DFT-LDA gives Y5Pb3 [P63/mcm] a DOS near EF (about ±0.4 eV) of 0.689 states/eV per atom. DFT (PBE) gives PbSi5C4Ge2 [#156] a DOS near EF (about ±0.4 eV) of 0.237 states/eV per atom.